DFT results

An Al-for-Mg substitution (Al<sub>Mg</sub>) in ordered Mg<sub>0.75</sub>Zn<sub>0.25</sub>O in P-43m, cubic was studied in r²SCAN with HSE06 band edges (remark: further charges may be stable), where its transition level above valence band (+1/0) equals 4.33 eV and its transition level below conduction band (+1/0) equals 0.12 eV.
An interstitial H atom neighboring a Ti vacancy defect (H<sub>i</sub>–Vac<sub>Ti</sub>) in anatase TiO<sub>2</sub> was studied in HSE06 (remark: the host may rearrange around v_Ti–H_i(+1); shallow levels aren't counted), where its highest stable charge equals 1 e.
Within r²SCAN with HSE06 band edges, a P-on-Ga antisite defect (P<sub>Ga</sub>) in ordered Ga<sub>0.75</sub>Al<sub>0.25</sub>P in I-42m, tetragonal (at (0, 0, 0), Wyckoff 2a) is found to have a transition level above valence band (+2/+1) of 1.02 eV, a transition level below conduction band (+2/+1) of 1.27 eV, a transition level above valence band (+1/0) of 1.34 eV, a transition level below conduction band (+1/0) of 0.94 eV, a transition level above valence band (0/-1) of 2.00 eV and a transition level below conduction band (0/-1) of 0.29 eV.
The F self-interstitial (F<sub>i</sub>) in CaInF<sub>5</sub> in C2/c, monoclinic was studied in r²SCAN with HSE06 band edges, where its zero phonon line (electron capture at charge 0) equals 5.46 eV, its relaxation energy (electron capture at charge 0) equals 3.58 eV, its emission peak if radiative (electron capture at charge 0) equals 1.88 eV and its emission width at 300 K (electron capture at charge 0) equals 1.07 eV.
The (01-14) face of TlAl(SO<sub>4</sub>)<sub>2</sub> in P-3m1, trigonal (terminated by 2 O, with O beneath) was studied in r²SCAN, where its filled surface states above valence top equals 0.33 eV, its empty surface states below conduction bottom equals 3.71 eV and its tensile surface stress averaged over directions equals 0.5 N/m.
Within HSE06, a disordered solid solution of In<sub>x</sub>Al<sub>1−x</sub>As (x = 0.622) in F-43m, cubic is found to have a calculated band gap with spin-orbit coupling of 1.17 eV and a calculated gap bowing of 0.43 eV.
apatite-type Sr<sub>5</sub>V<sub>3</sub>O<sub>12</sub>F was studied in r²SCAN, where its calculated least direct gap equals 4.43 eV.
Within r²SCAN, the (101) surface of Cu3Al in I4/mmm (ending in half a plane of Cu over Cu and Al) is found to have an outer atoms move out from slab middle (Cu) of -0.25 Å.
A disordered solid solution of Cu<sub>3</sub>AsSSe<sub>3</sub> in I-42m, tetragonal was studied in r²SCAN, where its formation energy equals -0.21 eV per atom.
The (10-1) face of KMnF<sub>4</sub>·H<sub>2</sub>O in C2/c, monoclinic (H-terminated, with HO beneath, from the bulk band edges) was studied in HSE06, where its ionization potential equals 7.35 eV.
Sr vacancy in SrLaMgTaO6 in Pc was studied in r²SCAN with HSE06 band edges, where its transition level above valence band (-1/-2) equals 1.46 eV and its transition level below conduction band (-1/-2) equals 4.34 eV.
Within r²SCAN with HSE06 band edges, an O vacancy defect (Vac<sub>O</sub>) in Sr<sub>9</sub>Cu<sub>2</sub>Zn<sub>4</sub>O<sub>14</sub> in C2/m, monoclinic (4i site, fractional coordinates 0.08, 0, 0.59, growth regime where this defect forms most readily) is found to have a formation energy with Fermi level in mid gap of 2.31 eV.
An Y-for-Zr substitution neighboring a Ge-for-Zr substitution (Y<sub>Zr</sub>–Ge<sub>Zr</sub>) in m-ZrO<sub>2</sub> was studied in PBE0, where its transition level above valence band (0/-1) equals 1.28 eV and its transition level above valence band (-1/-3) equals 4.35 eV.
Within r²SCAN with HSE06 band edges, a N vacancy defect (Vac<sub>N</sub>) in BaSi<sub>6</sub>ON<sub>8</sub> in Imm2, orthorhombic (Wyckoff position 4c at (0.23, 0, 0.44), growth conditions giving the defect its lowest formation energy) (remark: further charges may be stable) is found to have a formation energy with Fermi level in mid gap of 1.92 eV.
An interstitial H atom (H<sub>i</sub>) in Ba<sub>2</sub>MgBi<sub>2</sub> in Cmc2<sub>1</sub>, orthorhombic was studied in r²SCAN+rVV10 with HSE06 band edges, where its transition level above valence band (+1/-1) equals 0.26 eV and its transition level below conduction band (+1/-1) equals 0.70 eV.
The (100) face of C15 ZrZn<sub>2</sub> in Fd-3m, cubic (terminated by half a layer of Zr, with 2 Zn beneath) was studied in r²SCAN, where its work function equals 3.64 eV.